DFT results

When Hf2AuAl [Amm2] is calculated with DFT (r2SCAN), the C$_{abs}$/V of a small sphere in water (400–700 nm) is 18 μm²/μm³ and the C$_{abs}$/V of a small sphere in water (700–1350 nm) is 6.3 μm²/μm³.

When Co$_{3}$W [No. 139] is calculated with DFT (r2SCAN), the mean W Bader volume is 13.4 Å3 and the mean Co Bader volume is 10.8 Å3.

We ran r2SCAN+rVV10 on C$_{26}$H$_{18}$Mn$_{4}$N$_{20}$O$_{10}$ [No. 2] and found that its μ$_{0M}$ is 0.009 T and its P(E$_{F}$) is -22 %.

When ordered Sn$_{0.25}$Ge$_{0.5}$Si$_{0.25}$ [No. 122] is calculated with DFT (r2SCAN), the calculated bandgap is 0.67 eV.

We ran r2SCAN+rVV10 shifted to the HSE06 gap on C$_{7}$H$_{5}$ON [No. 2] and found that its index of refraction at 589 nm along a principal axis tilted 37° from a is 1.48, its refractive index for 589 nm light polarised at an angle of 28° to the b-axis is 1.89 and its principal refractive index at 589 nm (axis inclined 44° to c) is 2.13.

We ran r2SCAN+U on Cr$_{3}$MgO$_{9}$ [No. 9] and found that its m$_{h}$* (8° from c*) is 38 m_e.

When Cl$_{4}$KMoO [No. 14] is calculated with r2SCAN+U+rVV10, the average electron effective mass is 13.00 m_e.

We ran r2SCAN+rVV10 on I$_{6}$InRb$_{5}$ [No. 12] and found that its mean Rb Bader volume is 30.6 Å3, its mean In Bader volume is 34.6 Å3 and its mean I Bader volume is 62.2 Å3.